When C_N in willemite-II trisilicon tetranitride (space group I-43d) (on 1 of 16 sublattice sites) is calculated with PBE0@PBE, the theoretical gap between the highest occupied and lowest unoccupied levels is 2.974 eV, the total spin moment per cell is 1 μ_B and the maximum local spin moment is 0.222 μ_B.
We ran optB88-vdW on neutral V_Mo in MoSSe (space group Pnma) (cell size N_atoms = 24) and found that its theoretical gap between the highest occupied and lowest unoccupied levels is 0.074 eV.
We ran PBE+D3(BJ) on a neutral Se vacancy (site 3 of 3) in Mo2Se3Te (space group P3m1) (24-atom cell) and found that its theoretical gap between the highest occupied and lowest unoccupied levels is 0.000 eV.
When Hg_In (site 1 of 3) in In3GaS4 (space group P3m1) (on 1 of 12 sublattice sites) is calculated with HSE06+D3(BJ), the theoretical gap between the highest occupied and lowest unoccupied levels is 0.000 eV.
When Ge_Si (site 3 of 3) in PbSiC2 (space group P3m1) (on 1 of 12 sublattice sites) is calculated with LDA, the theoretical gap between the highest occupied and lowest unoccupied levels is 0.000 eV and the theoretical largest gap near E_F is 0.362 eV.
When As_Ge in SiGe (space group P3m1) (on 1 of 18 sublattice sites) is calculated with PBE, the theoretical gap between the highest occupied and lowest unoccupied levels is 0.000 eV.
We ran optB88-vdW on neutral Ga_Se (site 3 of 4) in InGa3Se4 (space group P3m1) (cell size N_atoms = 32) (remark: doubtful: the moment doesn't fit the electron count, so bands are partly filled on this k-mesh) and found that its theoretical gap between the highest occupied and lowest unoccupied levels is 0.000 eV.
When Si_Sc in a sheet of ScTeCl (+1% in-plane biaxial strain, 25% Si doping) is calculated with PBEsol (remark: doubtful: the moment doesn't fit the electron count, so bands are partly filled on this k-mesh), the theoretical gap between the highest occupied and lowest unoccupied levels is 0.000 eV.